[PBEsol] wurtzite-stannite Cu2CdSiS4, substitutional selenium impurity at the sulfur site (site 1 of 3), 1 in 16: substitution energy E_sub = 0.4 eV